Q: What does CHGNet 0.3.0 (machine-learned potential) give for MnRu2Al (R-3m)?
A: The maximum phonon frequency at Γ (simulation cell) is 209.4 cm-1.

Task: estimate the r2SCAN meta-GGA result for SiCN2 (Pmn2_1) (biaxially strained by +3% in the (001) plane).
Answer: energy relative to the unstrained structure 21.40 meV/atom and half-trace of the in-plane stress tensor (compression negative) 12.62 GPa

Q: What does optB88-vdW give for AuCu2Zn (Pmmm) (remark: doubtful: the average over energy may be far from the value at the Fermi level itself, and can even change the other way)?
A: The electronic DOS in a window of about ±0.2 eV centered on the Fermi energy is 0.288 states/eV per atom.

Q: What does GGA-PBEsol give for GaAl4N2As3 (R3m) (biaxially strained by +0.75% in the (0001) plane) (remark: without LO-TO splitting)?
A: The highest phonon wavenumber at q = 0 (without LO–TO splitting) is 685 cm-1.

Task: estimate the PBEsol+D3 result for CaSb2S4 (R-3m).
Answer: hole effective mass (harmonic mean over directions) 0.235 mₑ

Q: What does r2SCAN meta-GGA give for YAg2GaS4 (I-4) (remark: without LO-TO splitting)?
A: The highest phonon wavenumber at q = 0 (without LO–TO splitting) is 347 cm-1.

Task: estimate the HSE06 hybrid DFT result for Hf3TiO8 (C2/m) (-1.6% biaxial strain in the (001) plane).
Answer: calculated minimum direct band gap 4.305 eV

Task: estimate the r2SCAN+rVV10 result for CaVBr5Cl (P1) (remark: doubtful).
Answer: conduction-band effective mass 2.02 mₑ

Q: What does BEEF-vdW give for MoAu (P2_1/m)?
A: The atomic volume is 18 Å3/atom.

Task: estimate the GGA-PBEsol result for CuTlGeS4 (I-4) (on the lattice of CuInGeS4) (remark: doubtful).
Answer: relative permittivity ε_r (electronic contribution, averaged over directions) 10.62 and zero-frequency electronic refractive index (directional average) 3.259

Q: What does HSE06 hybrid DFT give for Cd4Zn3S7 (R3m)?
A: The calculated minimum direct band gap is 2.313 eV.

Q: What does r2SCAN meta-GGA give for RbAlSbH (R3m)?
A: The conduction-band effective mass is 0.40 mₑ.

Q: What does r2SCAN meta-GGA give for Hg2GeTe4 (I-42m)?
A: The wavenumber of the lowest-lying optical phonon at the Brillouin zone centre (negative if imaginary) is 33.11 cm-1.

Q: What does MS0 give for Be3Hg2ZnTe6 (P3m1)?
A: The formation energy per atom is -0.3 eV per atom.

Q: What does Vashishta (force field) give for InP (biaxially strained by +1% in the (110) plane)?
A: The energy relative to the unstrained structure is 1.954 meV/atom and the half-trace of the in-plane stress tensor (compression negative) is 1.230 GPa.

Task: estimate the GGA-PBEsol result for BaZn2GeAl (I4mm).
Answer: in-plane ρλ product 17.32 10⁻¹⁶ Ω m², ρ_0 × λ (∥ c) 20.27 10⁻¹⁶ Ω m², Poisson's ratio (Hill) 0.232, speed of sound (longitudinal, polycrystalline) 4.354 km/s, isotropic aggregate V_S 2.573 km/s and Θ_D (elastic) 306.4 K